crystal & space group & case & method & remark & result \\
\hline
Cd2 S3 Se1 Zn2 & Fmm2 & chlorine substitutional on sulfur (site 2 of 2), site fraction 1/12 & MACE-MPA-0+D3(BJ) (machine-learned potential) & - & substitution energy 0.10 eV \\
Fe3 Mg2 P1 & R3̄m & indium substitutional on magnesium, with 25% indium & PBEsol & not the ground state & lattice constant a 4.932 Å; lattice constant c 11.04 Å; mean distance from the doped site to its 16 nearest neighbours 2.843 Å; change in volume per atom 1.457 % \\
(001)-oriented Ba5 Sb4 surface & Cmce & 18.0-Å-thick slab & SCAN+rVV10 & - & electron affinity 1.85 eV \\
S8 Sn1 Ta1 V2 & P2/m & - & r2SCAN+D3(BJ)-ATM & - & density of states within about 0.4 eV of the Fermi level 0.358 states/eV per atom; spin polarisation near the Fermi level 81.27 %; largest spin moment on one atom 1.595 μB \\
Cl2 H1 Tl1 & P2₁/m & nanosheet, 3L & HSE06 & - & electron affinity 3.14 eV \\
Be1 S2 Se2 Zn3 & Cmm2 & - & OFR2 & - & energy of formation -0.85 eV per atom \\
(110)-oriented Al3 Fe4 Si1 surface & P4/mmm & 4.0-Å-thick slab & PBEsol & - & net moment 0.87 μB per atom \\
(110)-oriented Pt1 Ta1 surface & Pmma & 9.5-Å-thick slab & r²SCAN & - & work function 4.47 eV \\
γ-TiCu & P4/nmm & Sn substituting for Cu, 1 in 16 & r²SCAN & - & density of states within about 0.4 eV of the Fermi level 0.513 states/eV per atom \\
YAlO3 & R-3c & neutral Al-on-Y antisite, 40-atom cell, from the pure elements & revTPSS & doubtful: it includes the strain energy of another functional's geometry & defect formation energy 3.43 eV \\
AgGaSTe & I212121 & Bi substituting for Te, 1 in 8 & LDA & doubtful: it includes the strain energy of another functional's geometry & substitution energy 1.20 eV \\
F6 Fe1 Li1 Tl2 & Fm3̄m & neutral helium interstitial defect, cell size N_atoms = 30 & PBEsol & - & net spin moment of the cell 15 μB; largest spin moment on one atom 4.017 μB \\
Mn2AlSi & I4/mmm & (100) surface, 3.7 Å film & PBEsol & - & net moment 1.28 μB per atom \\
(100)-oriented As2 Cu1 Ho1 surface & P4/nmm & 3.9-Å-thick slab & PBEsol & doubtful & density of states within about 0.2 eV of the Fermi level 1.081 states/eV per atom \\
K2NiF4-type Rb₂NiF₄ & - & aluminum substitutional on nickel, site fraction 1/4 & MS-PBEl & - & net spin moment of the cell 1.051 μB; largest spin moment on one atom 1.690 μB \\
Ag4 Au1 Zn4 & I4/mmm & - & SevenNet-0 (machine-learned potential) & - & lowest optical phonon at the zone centre (negative if imaginary) 35.54 cm⁻¹ \\